Simulation summary

Q: What does DFT-LDA give for the (001) scheelite-type zirconium(IV) silicate surface (8.0 Å film)?
A: The ionisation energy is 7.7 eV.